Computed values

- W [Pm3̄n, No. 223], Pᵢ diffusion, highest-energy TS for 3D migration, P neighbors: 5 W: DFT-r2SCAN shortest P-W distance 2.15 Å, distance of P from the nearest ideal W site 1.55 Å, length of P's hop 2.53 Å